Calculated properties

Crystal  Symmetry  Case  Theory  Result
In5N2PAs2  Imm2  neutral V_In (next to 3 N), 30 atoms/cell  LDA  average DOS within approximately ±0.4 eV of the Fermi level 0.334 states/eV per atom
BeZn3Te4  P-43m  -  HSE06  atomic volume 27.2 Å³ per atom
α-PbO2-type germanium oxide  -  Pd_Ge, site fraction 1/8  HSE06  substitution energy 4.37 eV
SrCoSeO6  P312  -  r2SCAN  E_f -1.49 eV/atom
Mg2Ga2S5  P-3m1  sheet, 2 layers  r2SCAN+rVV10  electron effective mass 0.20 m₀
VMo3B4  Pm  -  HISS  theoretical Eg 0.00 eV
ordered HfAs0.5P0.5  R3m  neutral V_Hf (site 2 of 2), 52 atoms/cell  r2SCAN+SOC  average DOS within approximately ±0.4 eV of the Fermi level 0.238 states/eV per atom
InGaAl6As6BiSb  Cm  -  r2SCAN  avg. distance from In to its 4 NNs 2.620 Å; avg. distance from Ga to its 4 NNs 2.483 Å